ωB97M-V//ωB97X-D3(BJ) predicts that the gas-phase dissociation VPhCl3⁺ → VCl3 + Ph⁺ (remark: not checked against measurements) has a dissociation energy at 0 K of 1.60 eV.